DFT results

Task: estimate the r2SCAN + SOC result for AgAuAl2O4 in P-6m2, No. 187 (remark: The undoped crystal's own electrons and holes change the coefficient by 10 μV/K or more up to 10¹⁸ per cm³ at 600 K and up to 10¹⁹ at 900 K, and the second set's often at heavier doping and lower temperature too. Those values hang on the gap, and on giving electrons and holes the same relaxation time. r2SCAN usually makes a gap too narrow. HSE06 gives these bands a gap of 1.36 eV).
Answer: σ_a/τ (undoped, 600 K) 0.020 ×10¹⁸ per Ω m s, σ_a/τ (undoped, 900 K) 0.26 ×10¹⁸ per Ω m s, intrinsic c-axis conductivity per unit relaxation time (σ_c/τ) at T = 600 K 0.026 ×10¹⁸ per Ω m s and intrinsic c-axis conductivity per unit relaxation time (σ_c/τ) at T = 900 K 0.37 ×10¹⁸ per Ω m s